DFT results

We ran PBEsol on ordered InP0.25As0.75 [#38] and found that its average volume per atom is 28 Å3/atom. We ran revPBE on ordered Ba0.5Sr0.5TiO3 [#8] (remark: doubtful: it includes the strain energy of another functional's geometry) and found that its formation energy per atom is -2.9 eV per atom. We ran HSE06 on the (010) surface of In3GaAs2Sb2 [Cm] (8.8 Å film) and found that its calculated minimum direct energy gap is 1.375 eV. When LiAlAs2O7 [#5] is calculated with HSE06@PBE, the calculated widest band gap in the vicinity of the Fermi level is 4.993 eV and the calculated energy separation between the highest filled and lowest empty states is 4.993 eV. When a P-for-Ge substitution (P_Ge) (next to 2 Ge and 2 Sn) in ordered Sn0.5Ge0.5 [#6] (doped with 12.5% phosphorus) is calculated with LDA, the density of electronic states g(E) within roughly 0.4 eV on either side of the Fermi level is 0.142 states/eV per atom. We ran PBEsol on the (100) facet of LuOs2Si2 [#139] (slab thickness = 6.2 Å) and found that its average nearest-neighbor distance is 2.495 Å, its film thickness (nucleus to nucleus) is 4.275 Å and its shortest interatomic distance is 2.318 Å. When Al2ZrO5 [#63] is calculated with r2SCAN, the formation energy per atom is -3.4 eV per atom. We ran PET-MAD-S 1.6 (machine-learned potential) on a Ga-for-Al substitution (Ga_Al) (10-fold site) in CaCoAuAl9 [#187] (1 out of 18) and found that its substitutional energy is 0.1 eV. We ran PET-OMat-S (machine-learned potential) on B8As4Bi3Sb [#119] and found that its formation energy per atom is 0.5 eV per atom. When the (110) facet of TaVC2 [#123] (slab thickness = 10.8 Å) is calculated with r2SCAN (remark: doubtful: it includes the strain energy of another functional's geometry), the surface energy γ is 1.5 J m-2. We ran LDA on GaAlN2 [P3m1] and found that its calculated widest band gap in the vicinity of the Fermi level is 2.885 eV and its calculated energy separation between the highest filled and lowest empty states is 2.885 eV. We ran r2SCAN on a neutral vacancy on the Sn sublattice (V_Sn) in SnCdSeTe [#160] (28 atoms per supercell, pure elements as reference) and found that its E_form is 0.4 eV.